Simulation summary

GGA-PBEsol gives a (001)-oriented surface of tetragonal Ni1 Si1 Zr1 (I4/mmm, no. 139) (film 19.4 angstroms in thickness) a surface energy γ of 1.97 J/m².